DFT results

At the GGA-PBEsol level, Pt2NiAgCo8 [P2/m] shows an average volume per atom of 11.8 Å3/atom. According to r²SCAN, Ru3GaGe2 [P6_3/mmc, hexagonal] has a DOS near EF (about ±0.4 eV) of 1.159 states/eV per atom and a relative energy taking the P6/mmm atomic ordering with 60% unlike-species pairs as zero of 90.81 meV per atom. According to GGA-PBEsol, zirconium germanate [I4_1/a, tetragonal] (under biaxial strain of -1.5% in the (001) plane) has an E_strain of 7.304 meV per atom and an average in-plane stress (tensile positive) of -7.279 GPa. At the GGA-PBEsol level, TiMnPtZn [I-4m2, tetragonal] shows an average volume per atom of 13.8 Å3/atom. At the HSE06 level, ordered NaSe0.5S0.5 [P6_3mc, hexagonal] (under biaxial strain of -0.8% in the (10-10) plane) shows a cell length c of 10.44 Å, a crystal density of 2.763 g/cm3, a mean nearest-neighbour (NN) spacing of 2.602 Å, a smallest first-neighbour distance of sulfur of 2.282 Å, a longest S bond length in the first coordination shell of 2.282 Å and a lattice strain Δd/d0 of the (10-10) planes of 0.488 %. At the r2SCAN+D4 level, ZnAs2Te [R3m, rhombohedral] ((0001)-plane biaxial strain: +1%, cell clamped out of plane) (remark: doubtful) shows a CBM effective mass of 0.23 mₑ. At the BLYP level, Mg4Zn3O7 [R-3m] (R-3m order with 14% unlike pairs) shows an average volume per atom of 10.2 Å3/atom. According to PET-OMat-S (machine-learned potential), NbMoRuIr [F-43m, cubic] has a lowest zone-centre optic mode frequency (negative when imaginary) of -53.00 cm^-1. According to HSE06, Cu2ZnSnS2Se2 [P1, triclinic] has a computed band gap of 1.06 eV. At the SOGGA11 level, gallium dibromide [C2/m, monoclinic] (external pressure of 3 GPa) shows a strong optical absorption onset E_onset at 10 μm⁻¹ of 3.359 eV, a reflectivity at 589 nm of 15.49 %, a RI at 589 nm of 2.298, an extinction coefficient at 589 nm of 0.000, a RI at 193 nm of 2.109 and an extinction coefficient at 193 nm of 1.151. According to HISS, Cr7Ge [Pm-3, cubic] (under biaxial strain of +1% in the (111) plane) has an average volume per atom of 11.3 Å3/atom. At the MACE-MPA-0 (machine-learned potential) level, γ-molybdenum monocarbide (-1% uniaxial strain parallel to [1-100]) shows an E_strain of 1.341 meV per atom and an applied uniaxial stress (σ > 0 for tension) of -4.195 GPa. At the r2SCAN+rVV10 level, HfNbS4 [P-3m1] (+2.4% uniaxial strain along [1-100]) shows a DOS near EF (about ±0.4 eV) of 0.352 states/eV per atom, an E_strain of 5.306 meV per atom and an applied uniaxial stress (σ > 0 for tension) of 3.410 GPa. According to GGA-PBEsol, Fe6PtNi [P4/mmm, tetragonal] (P4/mmm ordering, 33% unlike pairs) has a spin polarization ratio near the Fermi energy of -50.75 % and a maximum site-projected spin moment of 2.727 μB. According to OFR2, Al3BAs3Sb [Amm2] has an E_f of -0.25 eV/atom. At the r²SCAN level, Hf5N4 [I4/m] shows a lattice constant a of 7.093 Å, a cell length c of 4.559 Å, a crystal density of 13.73 g/cm3 and a mean nearest-neighbour (NN) spacing of 2.197 Å.